LiCu₄FeO₈ (P2/m) / DFT-r2SCAN / atomic volume 11.6 Å³ per atom
cubic perovskite potassium nickel trifluoride, transition: Néel / PBE+U linear response, mean field / mean-field Néel temperature T_N from linear-response theory 269 K